First-principles data

| compound | symmetry | system | theory | formation energy per atom [eV atom⁻¹] | experiment |
|---|---|---|---|---|---|
| AlB3O6 | P1 | - | r2SCAN meta-GGA | -2.67 | - |
| Fe2UO6 | P42/mnm | - | r2SCAN+U | -2.33 | - |
| BiCuS2 | Pnma | - | DFT (PBE) | -0.29 | formation enthalpy = -138.2 kJ/mol (298 K, EMF) |
| Ge2As2Te | Cmc21 | - | r2SCAN+rVV10 | 0.01 | - |
| Cs3AuSe | R3c | - | r2SCAN+rVV10 | -0.78 | - |
| K3FeF6 | Fm-3m | - | r2SCAN+U | -2.91 | - |
| AgHgSBr | Pmma | - | r2SCAN+D3 | -0.36 | - |
| LaCd3Bi3 | Cm | - | r2SCAN meta-GGA | -0.35 | - |
| Li4Pt2PbSi | I-42d | without spin polarization | r2SCAN meta-GGA | -0.63 | - |
| V7B6S6 | P-31m | - | DFT (PBE) | -0.86 | - |
| RbAcS2 | R-3m | - | DFT (PBE) | -1.89 | - |
| NaInPo2 | Pna21 | - | r2SCAN+rVV10 | -0.50 | - |
| RhPd2Pt5 | I4/mmm | - | DFT (PBE) | -0.01 | - |
| Li2NiCoO4 | P2/m | - | r2SCAN+U | -1.59 | - |
| TlFeO2 | Ima2 | - | r2SCAN meta-GGA | -1.35 | - |
| TiFe5Si4 | C2/m | - | r2SCAN meta-GGA | -0.38 | - |